Crystal, System, Method, Remark, Log10 of the uptake rate on Mo(110) over that on bare HfO2 (250 °C), Log10 of the uptake rate on Mo(110) over that on bare HfO2 (400 °C), Log10 of the uptake rate on Mo(110) over that on bare HfO2 (550 °C)
bare Mo(110) versus bare amorphous HfO2, "initial uptake of MoCl5 after the inhibitor (dimethylamino)trimethylsilane (100 Pa; a layer with a one-molecule gap in each cell wherever it stays, which leaves bare HfO2 with none), 10 Pa precursor partial pressure", transition-state theory on r2SCAN+rVV10 (no better than guessing on published processes), "this method missed its lab check on sticking probabilities; first steps on ideal surfaces, not a film's selectivity; one patch of a glass that a learned potential made; this approach missed its lab check on selectivity; uptake on Mo(110) may be too high; uptake on bare HfO2 may be too high", 0.0, 0.0, 0.0